First-principles data

Rb2PbCeSe4 [P2/m] by r2SCAN+rVV10 → energy separation between the two highest valence bands 0.50 eV